First-principles data

* MoF4 on the Si-terminated (110) surface of Mo5Si3: optB88-vdW//rev-vdW-DF2 (remark: the same calculation in rev-vdW-DF2 missed its lab check) adsorption energy E_ads (negative = bound) -2.64 eV, E_f [reference phases: Mo(s), HF(g), H2(g)] -2.66 eV
* OH on clean α-Al2O3(0001), undissociated, 0.73 molecules/nm²: ωB97M-V//r²SCAN+rVV10 (remark: not checked against measurements) adsorption energy (negative if bound) -1.48 eV
* HBr on clean Ni(111), undissociated, 1.20 molecules/nm²: vdW-DF2 (remark: the same calculation in r2SCAN+rVV10 missed its lab check; at best metastable, as a reacted form is lower in r2SCAN+rVV10) adsorption energy (negative if bound) -0.23 eV
* PH3 adsorbed on α-cristobalite SiO2(101) with 4.9 Si-CH3 per nm², coverage 0.61 per nm², intact: ωB97M-V//r²SCAN+rVV10 (remark: not checked against measurements) adsorption energy (negative if bound) -0.19 eV
* SiH4 adsorbed on GaN(0001), with NH2 on three in four of the top Ga atoms and NH3 on the rest, coverage 0.95 per nm², intact: rev-vdW-DF2//r²SCAN+rVV10 (remark: not checked against measurements; the slab has an unscreened polarization field) adsorption energy (negative if bound) -0.19 eV
* NO/TiN(100) with mixed N/Ti termination: rev-vdW-DF2 (remark: this method missed its lab check) adsorption energy E_ads (negative = bound) -1.90 eV, formation energy w.r.t. NH3(g) + H2O(g) + H2(g) 2.31 eV
* thiophene adsorbed on bare NiSi(010), in the setting Pnma, whose b is the shortest axis, coverage 0.89 per nm², intact: rev-vdW-DF2 (remark: not checked against measurements; may include a relaxation of the slab itself; the thin slab distorts; the surface is metastable, as it has a lower form) adsorption energy (negative if bound) -1.96 eV
* SiCl3N(C(CH3)(NCH(CH3)2))(CH(CH3)2) adsorbed on the Si-terminated CoSi2(111) surface: optB88-vdW//rev-vdW-DF2 (remark: the same calculation in rev-vdW-DF2 missed its lab check; a lower, chelated state may have been missed) adsorption energy E_ads (negative = bound) -0.61 eV, formation energy relative to CH4(g), NH3(g), SiH4(g), HCl(g) and H2(g) 2.92 eV
* Si(nPr)(OMe)3 adsorbed on hydroxylated monoclinic HfO2(-111), with 2.3 terminal OH and 2.3 bridging OH per nm², coverage 0.76 per nm², intact: HSE06-D3//r²SCAN+rVV10 (remark: not checked against measurements) adsorption energy (negative if bound) -2.41 eV
* SiH2(NEt2)2 adsorbed on Si0.5Ge0.5(100)-(2×1), with one Cl on each dimer atom, coverage 0.41 per nm², intact: ωB97M-V//r²SCAN+rVV10 (remark: not checked against measurements; one random arrangement of the alloy) adsorption energy (negative if bound) -0.59 eV
* SiH2Cl2 on freestanding 1L-WSe2, undissociated, 0.66 molecules/nm²: rev-vdW-DF2//r²SCAN+rVV10 (remark: not checked against measurements) adsorption energy (negative if bound) -0.31 eV
* HfBr4 adsorbed on silicon (100)-(2×1) with one OH and one H on every dimer, the OH groups lined up on the same side of the row, undissociated, 0.85 molecules/nm²: HSE06-D3//r²SCAN+rVV10 (remark: not checked against measurements) adsorption energy (negative if bound) -1.37 eV
* Hf(NMe2)4 adsorbed on Ge(100)-(2×1), with one OH and one H on each dimer, and every OH on the same side of the row, undissociated, 0.78 molecules/nm²: r²SCAN+rVV10 (remark: not checked against measurements; at best metastable, as a reacted form is lower in r2SCAN+rVV10) adsorption energy (negative if bound) -1.31 eV
* MoO2Cl2 adsorbed on the clean m-WO3(001) surface, undissociated, 0.92 molecules/nm²: RPBE-D3//r²SCAN+rVV10 (remark: not checked against measurements) adsorption energy (negative if bound) -0.56 eV
* thiophene adsorbed on bare RuO2(110), coverage 0.85 per nm², intact: rev-vdW-DF2 (remark: the same calculation in r2SCAN+rVV10 missed its lab check) adsorption energy (negative if bound) -2.07 eV
* NiCp2 adsorbed on hydroxylated monoclinic ZrO2(-111), with 4.5 bridging OH per nm², undissociated, 0.75 molecules/nm²: RPBE-D3//r²SCAN+rVV10 (remark: not checked against measurements) adsorption energy (negative if bound) -0.77 eV